Computed values

With Boltzmann equation in r2SCAN, we obtain for ZnSiSb2 (space group I-42d) (temperature: 300) a BTE-calculated mean phonon thermal conductivity κph at 300 K using the r²SCAN functional of 20.52 W/(m·K), a κ_lat along the lowest-conductivity axis (T = 300 K, BTE, r²SCAN) of 19.78 W/(m·K), a κL,max/κL,min at 300 K (r2SCAN, BTE) of 1.06, a mean ratio of phonon line width to phonon frequency at 300 K (DFT-BTE, r2SCAN) of 0.54 % and a ratio of coherence conductivity κc to total lattice thermal conductivity κL at 300 K (BTE with the r2SCAN functional) of 0.64 %. With Boltzmann equation in r2SCAN+rVV10, we obtain for InRu2Ta (space group No. 225) (temperature: 300, grain: 20) (remark: without scattering by electrons) a BTE-calculated mean phonon thermal conductivity κph at 300 K using the r²SCAN functional of 24.19 W/(m·K), a κ_lat along the lowest-conductivity axis (T = 300 K, BTE, r²SCAN) of 24.19 W/(m·K), a κL,max/κL,min at 300 K (r2SCAN, BTE) of 1.00 and a r²SCAN+rVV10 κl,avg at T = 300 K and grain size d = 20 nm of 7.79 W/(m·K). Calculations on BeN4Si2Zn (space group No. 82) (temperature: 300, grain: 20) with Boltzmann equation in r2SCAN yield a BTE-calculated mean phonon thermal conductivity κph at 300 K using the r²SCAN functional of 52.79 W/(m·K), a κ_lat along the lowest-conductivity axis (T = 300 K, BTE, r²SCAN) of 48.41 W/(m·K), a κL,max/κL,min at 300 K (r2SCAN, BTE) of 1.27, a mean ratio of phonon line width to phonon frequency at 300 K (DFT-BTE, r2SCAN) of 0.36 %, a ratio of coherence conductivity κc to total lattice thermal conductivity κL at 300 K (BTE with the r2SCAN functional) of 0.22 % and an isotropically averaged lattice contribution to the thermal conductivity for a crystallite size of 20 nm at 300 K (DFT, r2SCAN) of 9.5 W/(m·K). Calculations on CdSb2Zn (space group No. 14) with Boltzmann equation in r2SCAN yield a BTE-calculated mean phonon thermal conductivity κph at 300 K using the r²SCAN functional of 1.19 W/(m·K), a κ_lat along the lowest-conductivity axis (T = 300 K, BTE, r²SCAN) of 1.02 W/(m·K), a κL,max/κL,min at 300 K (r2SCAN, BTE) of 1.28, a mean ratio of phonon line width to phonon frequency at 300 K (DFT-BTE, r2SCAN) of 5.13 % and a ratio of coherence conductivity κc to total lattice thermal conductivity κL at 300 K (BTE with the r2SCAN functional) of 12.03 %. With Boltzmann equation in r2SCAN, we obtain for Cu4Se4Ti (space group No. 160) (temperature: 300) a BTE-calculated mean phonon thermal conductivity κph at 300 K using the r²SCAN functional of 1.98 W/(m·K), a κ_lat along the lowest-conductivity axis (T = 300 K, BTE, r²SCAN) of 1.60 W/(m·K), a κL,max/κL,min at 300 K (r2SCAN, BTE) of 1.35, a mean ratio of phonon line width to phonon frequency at 300 K (DFT-BTE, r2SCAN) of 4.44 % and a ratio of coherence conductivity κc to total lattice thermal conductivity κL at 300 K (BTE with the r2SCAN functional) of 5.92 %. With Boltzmann equation in r2SCAN, we obtain for AlSbO4 (space group I41md) (temperature: 300) a BTE-calculated mean phonon thermal conductivity κph at 300 K using the r²SCAN functional of 28.57 W/(m·K), a lowest directional κL at 300 K (r2SCAN) of 27.2 W/(m·K), a κL,max/κL,min at 300 K (r2SCAN, BTE) of 1.15, a mean ratio of phonon line width to phonon frequency at 300 K (DFT-BTE, r2SCAN) of 0.74 % and a ratio of coherence conductivity κc to total lattice thermal conductivity κL at 300 K (BTE with the r2SCAN functional) of 1.82 %. With Boltzmann equation in r2SCAN+rVV10, we obtain for Co4Sb9Sn3Y (space group No. 146) (temperature: 300) a BTE-calculated mean phonon thermal conductivity κph at 300 K using the r²SCAN functional of 0.84 W/(m·K), a κ_lat along the lowest-conductivity axis (T = 300 K, BTE, r²SCAN) of 0.81 W/(m·K), a κL,max/κL,min at 300 K (r2SCAN, BTE) of 1.06, a mean ratio of phonon line width to phonon frequency at 300 K (DFT-BTE, r2SCAN) of 2.59 % and a ratio of coherence conductivity κc to total lattice thermal conductivity κL at 300 K (BTE with the r2SCAN functional) of 27.43 %. With Boltzmann equation in r2SCAN, we obtain for K2LiVO4 (space group P21/c) (temperature: 300) a BTE-calculated mean phonon thermal conductivity κph at 300 K using the r²SCAN functional of 0.79 W/(m·K), a κ_lat along the lowest-conductivity axis (T = 300 K, BTE, r²SCAN) of 0.61 W/(m·K), a κL,max/κL,min at 300 K (r2SCAN, BTE) of 1.42, a mean ratio of phonon line width to phonon frequency at 300 K (DFT-BTE, r2SCAN) of 7.60 % and a ratio of coherence conductivity κc to total lattice thermal conductivity κL at 300 K (BTE with the r2SCAN functional) of 53.00 %.